First-principles data

## Sr₂BiRhO₅ (space group Pnma, no. 62)
r2SCAN+rVV10 results
net spin moment: 0.00 μB/atom

## VOsIrZn (space group P4/nmm, no. 129)
r²SCAN results
net spin moment: 0.00 μB/atom

## TiPd₃Cu₂ (space group P-3m1, no. 164)
r²SCAN results
net spin moment: 0.00 μB/atom

## Ba2RuTaO6 (space group Fm-3m)
r²SCAN results
net spin moment: 0.10 μB/atom